Simulation summary

With HSE06, we obtain for P segregated on the Si site at the C49-TiSi2(131)/Si(111) contact interface (1.3×10¹⁴ cm⁻²) (remark: an idealized interface; the same calculation in r2SCAN failed its lab check) a change in n-type Schottky barrier height (doped − undoped) of -0.22 eV.

Calculations on arsenic replacing silicon at the interface between type-A NiSi2(111) and Si(111) (1.95×10¹⁴ cm⁻²) with r2SCAN (remark: the Fermi level reaches a band edge; an idealized interface; this method failed its lab check) yield a change in n-type Schottky barrier height (doped − undoped) of -0.50 eV.

With HSE06, we obtain for substitutional As on the Si site at the Mo(110)/4H-SiC(0001) interface (1.22×10¹⁴ cm⁻²) (remark: a lone dopant may differ; an idealized interface; the same calculation in r2SCAN failed its lab check on Si and Ge) a change in n-type Schottky barrier height (doped − undoped) of -0.07 eV.

With r2SCAN, we obtain for Si(001)/Er3Si5(11-21) heterointerface with P atoms occupying Si sites (1.69×10¹⁴ cm⁻²) (remark: a lone dopant may differ; an idealized interface; this method failed its lab check) a change in n-type Schottky barrier height (doped − undoped) of -0.02 eV.

With r2SCAN, we obtain for Si in place of Ga at the interface of Pt(001) on GaAs(001) (0.78×10¹⁴ per cm²) (remark: an idealized interface; this method failed its lab check on Si and Ge) a change in n-type Schottky barrier height (doped − undoped) of -0.03 eV.

With HSE06, we obtain for N in place of Si at the interface of NiSi2(110) on Si(110) (1.59×10¹⁴ per cm²) (remark: another sort of site lies lower; a coarse k-mesh; a lone dopant may differ; an idealized interface; the same calculation in r2SCAN failed its lab check) a change in n-type Schottky barrier height (doped − undoped) of 0.19 eV.

Calculations on B substituting for Si at the TiN(001)/Si(001) interface (1.35×10¹⁴ cm⁻²) with HSE06 (remark: a coarse k-mesh; an idealized interface; the same calculation in r2SCAN failed its lab check) yield a change in n-type Schottky barrier height (doped − undoped) of 0.25 eV.

Calculations on Si→Sb substitution at the CoSi2(001)/Si(001) interface (0.5 ML Co model) (1.69×10¹⁴ cm⁻²) with r2SCAN (remark: an idealized interface; this method failed its lab check) yield a change in n-type Schottky barrier height (doped − undoped) of -0.01 eV.

With r2SCAN, we obtain for Pt(001)/GaN(0001) interface with Se on the N site (1.42×10¹⁴ cm⁻²) (remark: a lone dopant may differ; an idealized interface; this method failed its lab check on Si and Ge) a change in n-type Schottky barrier height (doped − undoped) of -0.22 eV.

Calculations on substitutional P on the Ge/Si site at the PtSi(110)/Si0.5Ge0.5(111) interface (0.63×10¹⁴ cm⁻²) with r2SCAN (remark: the Fermi level reaches a band edge; an idealized interface; this method failed its lab check) yield a change in n-type Schottky barrier height (doped − undoped) of 0.00 eV.

With HSE06, we obtain for antimony substituting for silicon at the Al(001)/Si(001) interface (1.69×10¹⁴ cm⁻²) (remark: a lone dopant may differ; an idealized interface; the same calculation in r2SCAN failed its lab check) a change in n-type Schottky barrier height (doped − undoped) of -0.19 eV.

Calculations on B in place of Si at the interface of TiC(111) on 4H-SiC(0001) (3.05×10¹⁴ per cm²) with r2SCAN (remark: a lone dopant may differ; an idealized interface; this method failed its lab check on Si and Ge) yield a change in n-type Schottky barrier height (doped − undoped) of -0.14 eV.